Calculated properties

DFT (PBEsol) run on C at the Σ3 (112)[1-10] symmetric tilt grain boundary in fcc Cu, 1.6 solute atoms per nm² (remark: the same calculation in r2SCAN missed its lab check) finished: impurity segregation energy at its preferred segregation site, relative to its preferred site in bulk copper (negative if bound) = -0.61 eV